According to DFT-r2SCAN, Pt3Mn on top of a-ZrO2 (remark: a learned potential made the glass) has a vacuum work function of the separated metal slab of 5.042 eV and a work of separation W_sep without relaxation of 1.941 J m⁻².